Calculated properties

AuTlS2 [No. 127] / HSE06 with spin-orbit coupling / excess of the least direct gap over the band gap with spin-orbit coupling in HSE06: 0.76 eV
CuNa2Sb [No. 216] / HSE06 with spin-orbit coupling / excess of the least direct gap over the band gap with spin-orbit coupling in HSE06: 0.00 eV
CuLi2Sb [No. 216] / HSE06 with spin-orbit coupling / excess of the least direct gap over the band gap with spin-orbit coupling in HSE06: 1.00 eV
KIF4 (potassium tetrafluoroiodate) [No. 140] / HSE06 with spin-orbit coupling / excess of the least direct gap over the band gap with spin-orbit coupling in HSE06: 0.01 eV